LaPrN2 (P3m1) was studied in HSE (remark: 4f levels left out), where its calculated smallest valence-to-conduction band separation at the same k-point equals 2.41 eV.
BaNi2Ga2 (Cmcm) was studied in r²SCAN, where its enthalpy of formation equals -0.36 eV/atom.
Within r²SCAN, Mg2N5Ti3 (#2) is found to have a bulk modulus K of 234 GPa.
Al3LiP2S2 (#26) was studied in an optimally tuned hybrid (PBE-based), where its calculated E_g^dir − E_g (optimally tuned hybrid) equals 0.00 eV, its tuned short-range exact-exchange admixture equals 39.1 % and its spatial spread of the Wannier orbital on which the hybrid functional is tuned equals 1.94 Å².
CaNiF5 (Immm) was studied in r²SCAN+U, where its calculated smallest valence-to-conduction band separation at the same k-point equals 1.65 eV.
F2I2Th (#166) was studied in r²SCAN+rVV10, where its bulk modulus K equals 33 GPa.
Within r²SCAN+rVV10, Cl6Li2Pb (#163) is found to have a net magnetic moment μ of 0.00 Bohr magnetons per atom.
Within PET-OMat, harmonic, on a structure that the potential relaxed and DFT didn't, Cu2MnO4 (Imma) is found to have a lowest zone-center optical phonon frequency (MLIP, imaginary shown as negative) of 123 cm⁻¹, a highest Γ-point phonon frequency without LO-TO splitting (machine-learning potential) of 570 cm⁻¹, a lowest vibrational wavenumber among modes that double the unit cell (machine-learned force field, negative when imaginary) of 56 cm⁻¹, a frequency of the most unstable phonon mode with a machine-learned interatomic potential (negative, or 0 if all modes are stable) of 0 cm⁻¹, a maximum phonon frequency (machine-learning potential) of 570 cm⁻¹ and a first moment of the normalised phonon DOS from a machine-learned potential of 314 cm⁻¹.
Within GGA-PBE, PbFCl-type BrGdO is found to have a maximum local magnetic moment of 6.78 Bohr magnetons, a μ_0M of 0.00 T and an energy by which FM order is favored over the best competing order of -7.3 meV per magnetic atom.
Cs4F11Fe2Rb3 (#139) was studied in r²SCAN+U, where its calculated E_g equals 3.14 eV.
Within HSE06+D3, Hg4S3 (C2) is found to have an enthalpy of formation of -0.20 eV/atom.
OSU (#129) was studied in GGA-PBE, where its enthalpy of formation equals -2.37 eV/atom.